We ran HISS on Zn-site Al near the a-Al2O3/a-InGaZn4O7 interface (5-coordinated site (all O) in amorphous InGaZn4O7, 3.8 Å away from interface 2) (remark: one site in one model; shallow levels aren't counted) and found that its stable charge across the gap of amorphous InGaZn4O7 is 1 e.